First-principles data

## distrontium silicate (Sr2SiO4) (space group Fddd)
PBEsol results
calculated band gap: 4.01 eV